DFT results

With r²SCAN, we obtain for tetragonal TiCaO3 perovskite (+1.5% strain along the [110] axis, no transverse cell relaxation) (remark: without LO-TO splitting) a highest zone-center phonon of 831 cm⁻¹.
Calculations on CoTa in Immm, no. 71 with vdW-DF-C09 yield a density of states within about 0.2 eV of the Fermi level of 0.843 states/eV per atom.